At the HSE06 level, S on O's site next to S on O's site in monoclinic HfO2 (P21/c) (charge -1, spin 1/2, on the O site with 3 Hf at a mean 2.08 Å and the O site with 3 Hf at a mean 2.08 Å, about C1 symmetry, nucleus: Hf with 5 O at 2.08 to 2.38 Å and 2 S at 2.41 to 2.45 Å, with the most spin) (remark: hardly checked against measurements for such a metal; the orbital term is left out, and may be large; the isotropic part lacks core polarization) shows an isotropic ¹⁷⁷Hf hyperfine coupling a of 38.0 MHz and an axial ¹⁷⁷Hf hyperfine coupling b (A∥ = a + 2b) of 9.42 MHz.